Calculations on P42/nmc tetragonal Hf₀.₅Zr₀.₅O₂, Sc on 6.25% of cation sites, compensating O vacancies on 1.56% of O sites (clamped to the polar phase's (111) plane at 0% biaxial strain, in its own lowest orientation, one quasi-random Hf15Zr15Sc2O63 cell) with DFT (PBEsol) (remark: the same calculation in r2SCAN+rVV10 missed its lab check) yield a ⟨ε^S⟩, static relative permittivity of 51.5, an out-of-plane static dielectric constant (constant strain, fourfold axis ~55° from the surface normal) of 52.9, a smallest eigenvalue of the static ε_r tensor at zero strain change of 20.4, an ε_2^S (static, ε_1^S ≤ ε_2^S ≤ ε_3^S, principal values) of 62.9 and a maximum principal value of the clamped static dielectric tensor (constant strain) of 71.3.
With optB88-vdW//rev-vdW-DF2, we obtain for the Rh(CH₃)(PF₃)₂ adsorbate on the Al/Rh-terminated RhAl(110) facet (remark: the same calculation in rev-vdW-DF2 missed its lab check) a formation energy E_f with respect to solid rhodium and gaseous CH₄, HF, PH₃ and H₂ of -4.59 eV.